Simulation summary

Formula  Symmetry  System  Functional  Remark  Ballistic conductance per unit width for a Fermi level shift of -0.2 eV [G₀/nm]  Ballistic conductance per unit width for a Fermi level shift of -0.1 eV [G₀/nm]  Ballistic conductance per unit width for a Fermi level shift of +0.1 eV [G₀/nm]  Ballistic conductance per unit width for a Fermi level shift of +0.2 eV [G₀/nm]
cubic NiAl  #221  unsupported 1.42-nm-thick nanosheet with (110) faces, made, 7 atomic layers, 300 K, current along [001]  r²SCAN  not checked against measurements  16.9  17.2  17.5  17.2
hexagonal TaN  #187  unsupported 1.01-nm-thick nanosheet with (0001) faces, made, 7 atomic layers, both faces Ta-terminated, 300 K, current along [11-20]  PBEsol on rescaled r²SCAN geometries  not checked against measurements; functionals differ widely on its moments  10.5  10.0  7.25  5.79